DFT results

monoclinic-phase WO3(001) with no adsorbates, reaction TiCl4 → TiCl3* + Cl* (dissociative adsorption), in-plane supercell area 1.08 nm² by r²SCAN+rVV10 → Bader net atomic charge on the reacting W atom, transition state 3.13 e, Bader net atomic charge on the reacting O atom, transition state -1.05 e, Bader net atomic charge on the reacting Ti atom, transition state 2.11 e, Bader net atomic charge on the reacting Cl atom, transition state -0.61 e